First-principles data

crystal, symmetry, system, functional, remark, surface formation energy [J/m²]
TiTa₄W₅(110) surface, "P4/mmm, no. 123", t_film = 9.0 Å, PET-OMAD-S (machine-learned potential), -, 2.9
VCoNi₂Si₅(100) surface, "Imm2, no. 44", t_film = 7.6 Å, r2SCAN+rVV10, -, 2.0
Be₂HgZnTe₄(112̄0) surface, "P3m1, no. 156", t_film = 4.2 Å, PET-MAD-S 1.6 (machine-learned potential), -, 0.2
Mn₃Fe₄(100) surface, "C2/m, no. 12", t_film = 8.0 Å, r²SCAN, doubtful, 1.9
TaWMo₂(010) surface, "Immm, no. 71", t_film = 11.2 Å, HSE, doubtful: it includes the strain energy of another functional's geometry, 3.3
BaSn₃(0001) surface, "P6₃/mmc, no. 194", t_film = 10.8 Å, r²SCAN, -, 0.3
Ba2Pt6GeAs, R-3m, "(11-20) surface, 13.4 Å film", HSEsol, doubtful: it includes the strain energy of another functional's geometry, 1.0
HfNbMnCo, F-43m, "(110) surface, 6.5 Å film", GGA-PBEsol, -, 2.5